We ran hybrid DFT (HSE06) on a (11-20) film of HfAgZn (about 9 Å thick) and found that its vacuum work function is 4.46 eV.
When Mg3Au2In (101) (P4/mmm, #123) (12.5 Å thick film) is calculated with DFT (LDA), the vacuum work function is 4.16 eV.
When Ir2ZnAl (110) (Fm-3m, #225) (6.3 Å thick film) is calculated with DFT (LDA), the vacuum work function is 5.28 eV.
When Pd3Ni3Ge2Si (10-10) (P-62m, #189) (10.7 Å thick film) is calculated with DFT (r2SCAN), the vacuum work function is 4.66 eV.
When La2Ni2Ga (010) (C2/c, #15) (11.0 Å thick film) is calculated with DFT (PBEsol), the vacuum work function is 3.04 eV.
When a (110)-oriented film of Sr2PdAg (slab thickness of about 13 Å) is calculated with GAM, the vacuum work function is 2.58 eV.
We ran r2SCAN+SOC on a 2D sheet of Ta2S (P4/nmm, #129) (2 monolayers) and found that its vacuum work function is 3.85 eV.
When Zr4AuAs (101) (P4/mcc, #124) (8.4 Å thick film) is calculated with DFT (PBEsol), the vacuum work function is 3.71 eV.
We ran DFT (PBEsol) on the (11-20) surface of Nb4SnC2S (P-6m2) (4.9 Å film) and found that its vacuum work function is 3.86 eV.
We ran DFT (LDA) on the (11-20) surface of HfZr2N (R-3m) (8.0 Å film) and found that its vacuum work function is 2.77 eV.
We ran hybrid DFT (HSE06) on Rh8Al (110) (I4/mmm, #139) (11.3 Å thick film) and found that its vacuum work function is 4.90 eV.
We ran GAM on Sc4Zn (101) (I4/mmm, #139) (9.6 Å thick film) and found that its vacuum work function is 3.05 eV.
When the (100) surface of MgLa2P2 (P4/mbm) (11.5 Å film) is calculated with hybrid DFT (HSE06), the vacuum work function is 3.11 eV.
When the (110) surface of MnFe2Ni3 (Amm2) (7.4 Å film) is calculated with DFT (r2SCAN), the vacuum work function is 4.11 eV.
We ran hybrid DFT (HSE06) on Sc5Si3 (101) (I4/mcm, #140) (7.1 Å thick film) and found that its vacuum work function is 3.50 eV.
When Au3InSb2 (100) (I4/mmm, #139) (4.0 Å thick film) is calculated with BEEF-vdW (remark: doubtful), the vacuum work function is 4.89 eV.
We ran hybrid DFT (HSE06) on Ta5Au (100) (Cmmm, #65) (6.9 Å thick film) and found that its vacuum work function is 4.23 eV.
When Rh2Zn (001) (I4/mmm, #139) (10.9 Å thick film) is calculated with v2-sregTM, the vacuum work function is 5.17 eV.
We ran hybrid DFT (HSE06) on Ta2Mo2CN (10-10) (P-3m1, #164) (13.4 Å thick film) and found that its vacuum work function is 3.78 eV.
When the (10-11) surface of PdPt2Sb2 (R-3m) (10.3 Å film) is calculated with HSEsol, the vacuum work function is 4.93 eV.
We ran DFT (PBEsol) on ZrTa2WC4 (100) (I-4m2, #119) (8.9 Å thick film) and found that its vacuum work function is 3.58 eV.
We ran MVS on V3W3Mo (100) (P-1, #2) (9.2 Å thick film) and found that its vacuum work function is 4.06 eV.
When Cu2Ni3Ge2 (0001) (R-3m, #166) (12.3 Å thick film) is calculated with optPBE-vdW, the vacuum work function is 4.35 eV.
When LaPtPdAl2 (100) (P4/nmm, #129) (8.7 Å thick film) is calculated with optB88-vdW, the vacuum work function is 3.96 eV.